- LaCu2Ge2 (100) (space group I4/mmm, tetragonal), 4.2 Å thick: DFT (PBE) work function Φ 3.9 eV
- WMoC2 (10-10) (space group P-3m1, trigonal), 7.6 Å thick: DFT (PBE) work function Φ 4.7 eV
- MnCoSi (space group Pnma), (100) surface, 11.2 Å film: DFT (LDA) work function Φ 4.4 eV
- Pt2GeSi (space group P21/m), (010) surface, 7.4 Å film: DFT (LDA) work function Φ 5.0 eV
- CuSnO2 (space group P4mm, tetragonal), isolated sheet, 2-layer-thick film: PBE+D3(BJ) work function Φ 5.1 eV
- TaNbP2 (010) (space group Cm, monoclinic), 6.7 Å thick: DFT (PBE) work function Φ 4.8 eV
- AgCl, (110) thin film, t ≈ 10 Å, outermost Ag atoms replaced with Au: PBE+D3(BJ) (remark: doubtful) work function Φ 5.8 eV
- CoCu (10-10) (space group P63/mmc, hexagonal), 6.5 Å thick: DFT (PBEsol) work function Φ 4.2 eV
- YInCl2 (space group R3m, rhombohedral), isolated sheet, 1L: PBE+D3(BJ) (remark: doubtful) work function Φ 4.6 eV
- TiSnS4 (space group P2/m, monoclinic), isolated sheet, 2-layer-thick film: DFT (LDA) work function Φ 6.3 eV
- CaFe2P2 (101) (space group I4/mmm, tetragonal), 7.1 Å thick: DFT (PBE) (remark: doubtful) work function Φ 4.6 eV
- Lu (space group P63/mmc), (11-20) surface, 6.9 Å film: DFT (r2SCAN) work function Φ 3.1 eV; vs lab value: Lu (hcp, P63/mmc): work function = 3.3 eV